DFT results

According to DFT-PBEsol, the Ta2WN3(11-20) surface (P-6m2, hexagonal) (5.8 Å thick film) has a surface energy of 2.80 J/m². At the DFT-HSE06 level, the (10-10) surface of Ca6AuSb2 (P-62m) (7.1 Å film) (remark: doubtful: it includes the strain energy of another functional's geometry) shows a surface energy of 0.58 J/m². According to DFT (LDA), the Bi2Ge2O7(110) surface (C2/m, monoclinic) (5.7 Å thick film) (remark: doubtful: it includes the strain energy of another functional's geometry) has a surface energy of 0.85 J/m². According to DFT-HSE06, the RbAuSe(100) surface (Cmcm, orthorhombic) (13.5 Å thick film) has a surface energy of 0.16 J/m². According to DFT-HSE06, the CsRbOsO4(100) surface (I-4, tetragonal) (6.6 Å thick film) has a surface energy of 0.13 J/m². According to DFT-PBEsol, the NbSn2(101) surface (I4/mcm, tetragonal) (8.6 Å thick film) has a surface energy of 1.19 J/m². At the SOGGA level, the Zr4CuC2N(11-20) surface (R-3m, rhombohedral) (8.2 Å thick film) (remark: doubtful: it includes the strain energy of another functional's geometry) shows a surface energy of 2.65 J/m². According to DFT-PBEsol, the Nb2Co3Zn2(0001) surface (R-3m, rhombohedral) (6.3 Å thick film) has a surface energy of 1.25 J/m². At the SevenNet-0 (machine-learned potential) level, the (001) surface of ZnVO3 (Pnma) (10.1 Å film) shows a surface energy of 0.80 J/m². According to PET-OMat-S (machine-learned potential), the ordered PbSnSe0.5Te1.5(010) surface (C2/m, monoclinic) (11.1 Å thick film) has a surface energy of 0.33 J/m². At the DFT-r2SCAN level, the ordered In0.6Ga0.4P0.2As0.8(010) surface (Cm, monoclinic) (8.3 Å thick film) shows a surface energy of 0.62 J/m². According to DFT-PBEsol, the (001) surface of scheelite-type BaMoO4 (I41/a) (9.5 Å film) has a surface energy of 0.38 J/m². According to DFT-r2SCAN, the (100) surface of HfNb2Si2 (P4/mbm) (3.4 Å film) has a surface energy of 2.81 J/m². At the HSEsol level, the Fe2Co2Ni(100) surface (I4mm, tetragonal) (7.4 Å thick film) (remark: doubtful: it includes the strain energy of another functional's geometry) shows a surface energy of 2.47 J/m². At the DFT-HSE06 level, the (010) surface of Pt2B (Fddd) (8.6 Å film) (remark: doubtful: it includes the strain energy of another functional's geometry) shows a surface energy of 1.52 J/m². According to MACE-MPA-0 (machine-learned potential), the Co2Cu5(11-20) surface (R-3m, rhombohedral) (6.2 Å thick film) has a surface energy of 1.78 J/m². At the DFT-r2SCAN level, the RhNiCu4(110) surface (P4/mmm, tetragonal) (5.4 Å thick film) (remark: doubtful) shows a surface energy of 1.96 J/m². At the DFT-HSE06 level, the Ir3CuAl4(110) surface (P4/mmm, tetragonal) (10.5 Å thick film) (remark: doubtful: it includes the strain energy of another functional's geometry) shows a surface energy of 1.91 J/m². At the HISS level, the (11-20) surface of CaAuAs (P63mc) (11.0 Å film) (remark: doubtful: it includes the strain energy of another functional's geometry) shows a surface energy of 0.60 J/m². At the PBEsol+SOC level, the (110) surface of Co4Pt (I4/m) (4.0 Å film) shows a surface energy of 2.91 J/m². According to DFT-PBEsol, the CoCu3(11-20) surface (P-6m2, hexagonal) (7.5 Å thick film) has a surface energy of 2.13 J/m². At the DFT-HSE06 level, the Zr2PtGe(010) surface (P21/m, monoclinic) (7.8 Å thick film) (remark: doubtful: it includes the strain energy of another functional's geometry) shows a surface energy of 1.88 J/m². According to PET-OMat-S (machine-learned potential), the Y3ScAg2(110) surface (P4/mmm, tetragonal) (5.0 Å thick film) has a surface energy of 0.80 J/m². At the DFT-r2SCAN level, the (100) surface of Co3Ga2Ge2 (Immm) (9.7 Å film) shows a surface energy of 1.27 J/m². At the rMS-RPBEl level, the KMoPO5Cl(100) surface (P4/nmm, tetragonal) (9.7 Å thick film) (remark: doubtful: it includes the strain energy of another functional's geometry) shows a surface energy of 0.27 J/m². At the MACE-MPA-0 (machine-learned potential) level, the (10-10) surface of MgSn5 (P-62m) (14.8 Å film) shows a surface energy of 0.30 J/m². According to MS1, the (100) surface of NbNiAl2 (I-4m2) (7.5 Å film) (remark: doubtful: it includes the strain energy of another functional's geometry) has a surface energy of 1.93 J/m². According to r²SCAN+rVV10, the LaPdCuSn2(100) surface (P4/nmm, tetragonal) (9.0 Å thick film) has a surface energy of 1.25 J/m². At the vdW-DF-C09 level, the (10-10) surface of LaAg3Zn2 (P63/mmc) (11.8 Å film) (remark: doubtful: it includes the strain energy of another functional's geometry) shows a surface energy of 1.50 J/m². According to DFT-HSE06, the (110) surface of InGaAsSb (P4mm) (8.1 Å film) (remark: doubtful: it includes the strain energy of another functional's geometry) has a surface energy of 0.22 J/m². According to HISS, the BaSrGe3(001) surface (Cmcm, orthorhombic) (10.5 Å thick film) (remark: doubtful: it includes the strain energy of another functional's geometry) has a surface energy of 0.48 J/m². At the DFT-r2SCAN level, the HfZr5In6(001) surface (Immm, orthorhombic) (6.6 Å thick film) shows a surface energy of 1.35 J/m².